Calculated properties

KBiP2Se6 [P21] / r2SCAN+rVV10 / bulk modulus K: 21 GPa
YScAgIn [F-43m] / r2SCAN meta-GGA / Y 4d electron count per atom (filled states): 2.2 / yttrium 4d band centre (filled states only, Fermi level at zero): -2.12 eV / Sc 3d electron count per atom (filled states): 1.7 / scandium 3d band centre (filled states only, Fermi level at zero): -1.60 eV / Ag 4d electron count per atom (filled states): 9.8 / silver 4d band centre (filled states only, Fermi level at zero): -5.14 eV
BaCuTaSe4 [P21/m, #11] / HSE06 hybrid DFT / computed smallest direct band-gap energy E_g,dir: 1.89 eV / computed E_g (with SOC): 1.71 eV / computed minimum vertical band gap in the presence of SOC: 1.88 eV
Sc2RuSnC [P4/mmm, #123], Mössbauer signal from 119Sn nuclei / r2SCAN meta-GGA / isomer shift at Sn nuclei (CaSnO3 or SnO2 standard): 1.85 mm/s / ΔE_Q(Sn): 1.24 mm/s / principal EFG component V_zz at the Sn site: -15.0 ×10²¹ V/m² / EFG asymmetry parameter η at the Sn site: 0.00